{"formula": "reaction Ru(EtCp)2(g) + 4 chd(g) → Ru(s) + 19/3 C6H6(g) + 6 H2(g)", "case": "chd: 1,3-cyclohexadiene", "xc": "rev-vdW-DF2", "remark": "this method missed its lab check, putting depositions too far uphill", "electronic reaction energy [eV]": -0.03, "reaction free energy with each gas at 1 bar (200 °C) [eV]": -5.51, "reaction free energy with each gas at 1 bar (300 °C) [eV]": -6.39, "reaction free energy with each gas at 1 bar (400 °C) [eV]": -7.29}
{"formula": "amorphous In-Ga-Zn oxide (In:Ga:Zn = 5:1:6)", "case": "H atom (neighbours In at 1.86 Å (which has 5 O), Zn at 1.87 Å (4 O); nearest O at 2.33 and 2.53 Å) at interstitial H (charge -1; as H on metal; nearest metals In at 1.9 Å, Zn at 1.9 Å, Zn at 2.4 Å, In at 2.5 Å and Ga at 3.2 Å)", "xc": "r2SCAN", "remark": "such values missed their lab check, which had only other elements; a learned potential made the glass; usually not the lowest form at this charge", "quadrupole coupling C_Q of ²H [MHz]": 0.051, "field-gradient asymmetry η": 0.20}
{"formula": "amorphous Al2O3", "case": "reaction Al-O + NH3 → Al-NH2 + H-O of one molecule with one Al-O bond, mean over 3 typical bonds", "xc": "PBE0-D3(BJ) on r2SCAN+rVV10 geometries", "remark": "the same calculation in r2SCAN+rVV10 missed its lab check on reaction energies; a learned potential made the glass; the search is unsure in glasses with a metal; at some sites the attacked bond doesn't fully break", "reaction energy (from the free gas and the empty glass, negative if favourable) [eV]": 1.81}
{"formula": "the reaction MoHO2I* + H* → MoO2I* + H2* on Mo(110)", "xc": "rev-vdW-DF2", "remark": "this method puts whole depositions too far uphill; a bond is so stretched that an adsorbate may be little more than its pieces", "reaction energy (each species adsorbed separately) [eV]": 0.75}
{"formula": "SiO2 on Si0.75Ge0.25(110) strained to Si", "case": "O atom (bonded to 2 Si at 1.62 to 1.64 Å with an angle of 151°; 0.5 Å into the amorphous SiO2 from the interface) in a stack", "xc": "HSE06 ΔSCF", "remark": "atoms' shifts narrowly missed their lab check; one small model of the interface", "core-level O 1s binding-energy shift (relative to the mean line inside the amorphous SiO2) [eV]": -0.96}
{"formula": "gaseous W((CH3)3CN)2(N(CH3)2)2", "case": "at 10 Pa with 100 Pa N2 as the bath gas", "xc": "unimolecular rate theory on ωB97M(2)//PBE0-D3(BJ)", "remark": "the same calculation in ωB97M-V missed its lab check on main-group rates", "log10 of an upper bound on the total one-step unimolecular decomposition rate in s⁻¹ (100 °C)": -16.7, "log10 of an upper bound on the total one-step unimolecular decomposition rate in s⁻¹ (200 °C)": -10.2, "log10 of an upper bound on the total one-step unimolecular decomposition rate in s⁻¹ (300 °C)": -5.3, "log10 of an upper bound on the total one-step unimolecular decomposition rate in s⁻¹ (400 °C)": -1.8, "temperature at which an upper bound on the total one-step unimolecular decomposition rate reaches 0.01 s⁻¹ [°C]": 395}
{"formula": "Ta(NH)Cl3* + HCl* formation from Ta(HCl)(NH)Cl3* on the (10-11) plane of ε-TaN with a terminating N layer", "xc": "harmonic transition-state theory on rev-vdW-DF2", "remark": "this method missed its lab check on barriers; a reactant or product has no intact minimum", "log10 of the forward rate constant in s⁻¹ (200 °C)": 12.5, "log10 of the forward rate constant in s⁻¹ (300 °C)": 12.6, "log10 of the forward rate constant in s⁻¹ (400 °C)": 12.6}
{"formula": "SiCl adlayer on the Si-terminated IrSi(011) surface (axes b < a < c)", "case": "supercell area of 1.57 nm²", "xc": "r2SCAN+rVV10//rev-vdW-DF2", "remark": "not checked against measurements; the surface itself rearranges; at best metastable in rev-vdW-DF2", "mean formation energy per adsorbate (10.8 per nm², against SiH4(g), HCl(g) and H2(g)) [eV]": -1.30}
{"formula": "gas-phase dissociative electron attachment e⁻ + InH2Ph → InH2 + Ph⁻", "xc": "B2GP-PLYP-D3(BJ)//ωB97X-D3(BJ)", "remark": "not checked against measurements", "thermochemical threshold energy at 0 K [eV]": 2.23}
{"formula": "substitutional N on the O site in amorphous In-Ga-O (In:Ga = 3:1)", "case": "on a fourfold O site with Ga (1.84, 1.98 Å) and In (2.24, 2.43 Å) neighbors in the pristine host, Fermi energy at the conduction band edge, with respect to ½N2 and ½O2", "xc": "r2SCAN", "remark": "a learned potential made the glass; not checked against measurements, and a related check on crystals missed; one site in one model", "formation energy (charge +1) [eV]": 4.62, "formation energy (charge -1) [eV]": 4.30}
{"formula": "amorphous In-Zn oxide (In:Zn = 1:5)", "case": "Zn atom (bonded to 5 O at 1.92 to 2.42 Å), defect-free, quenched sample 1", "xc": "r2SCAN", "remark": "such values missed their lab check; a learned potential made the glass", "quadrupole coupling C_Q of ⁶⁷Zn [MHz]": 16.6, "field-gradient asymmetry η": 0.51}
{"formula": "additional N atom in a-Ta36Si14N50", "case": "mean across simulation boxes, uncorrected for zero-point motion", "xc": "r2SCAN", "remark": "not checked against measurements; a saddle's energy may be too low, if the glass itself settled; a cell of the glass isn't fully settled; exchange with the host's own atoms wasn't searched, and may be easier; for H in metallic glasses such barriers are mostly above the measured ones; a learned potential made the glass", "activation energy of permeation (per atom, from N2 gas) [eV]": 1.05}
{"formula": "gaseous Ge(OH)3", "case": "name: trihydroxogermanium", "xc": "PBE0-D3(BJ)//ωB97X-D3(BJ)", "remark": "not checked against measurements", "vertical ionization energy [eV]": 8.91, "adiabatic ionization energy [eV]": 7.71, "vertical electron affinity [eV]": 1.44, "adiabatic electron affinity [eV]": 2.37, "anion vertical detachment energy [eV]": 3.15}
{"formula": "amorphous indium-zinc oxide (2:1 In:Zn)", "case": "O atom (bonded to 2 In and 2 Zn; 3.39 Å from the defect) at an O vacancy holding two H (charge 0; as two H on metals; the missing O was bonded to 2 In and 2 Zn; nearest metals In at 2.1 Å, Zn at 2.2 Å, Zn at 2.3 Å, In at 2.3 Å and Zn at 3.3 Å)", "xc": "r2SCAN", "remark": "such values missed their lab check; a learned potential made the glass", "quadrupole coupling C_Q of ¹⁷O [MHz]": 3.03, "field-gradient asymmetry η": 0.10}
{"formula": "hydroxylated α-quartz SiO2(0001) (9.7 geminal silanols/nm²)", "case": "etch step (*O)SiF3 + COF2(g) → *OCOF + SiF4(g) (COF2 breaking the last Si-O back bond; once the site has reacted with 1 HF), cell area 1.44 nm²", "xc": "RPBE//r2SCAN+rVV10", "remark": "r2SCAN+rVV10 missed its lab check on barriers", "activation barrier (from the adsorbed state) [eV]": 3.82, "transition-state energy (relative to the separated reactants) [eV]": 4.03, "reverse barrier (from the adsorbed products) [eV]": 3.47}
{"formula": "a free-standing (110) film of 8 cation layers cut from polar orthorhombic (Pca21) ZrO2", "case": "polar axis c, 2×1 cell, bare", "xc": "one-shot HSE06 on r2SCAN+rVV10 orbitals and geometries", "remark": "not checked against measurements; the k-mesh can miss a band edge", "electron affinity (from the bulk band edge, mean of both faces) [eV]": 1.24}